DFT results

r²SCAN ΔSCF on r²SCAN+rVV10 geometries run on α-cristobalite SiO2(101) with 4.9 single silanols per nm², O atom (bonded to C and Al; accepting an H bond from O; one of 2 alike) of intact adsorbed Al(OMe)3, coverage 0.61 per nm² (remark: not checked against measurements) finished: core-level O 1s binding-energy shift (relative to O bonded to C and Al in gaseous Al(OMe)3) = -0.52 eV, initial-state part of the O 1s shift (relative to O bonded to C and Al in gaseous Al(OMe)3) = 0.28 eV, final-state (screening) part of the O 1s shift (relative to O bonded to C and Al in gaseous Al(OMe)3) = -0.80 eV
RPBE ΔSCF on r²SCAN+rVV10 geometries run on Cu(111) (clean surface), O atom (bonded to 3 Cu of the surface) of reacted O3 (split into O2 (on Cu) and O (on Cu)), coverage 1.14 per nm² (remark: not checked against measurements; other products may be lower) finished: core-level O 1s binding-energy shift (relative to O bonded to O in gaseous O3, after adding the adsorbate-free surface's work function) = -8.16 eV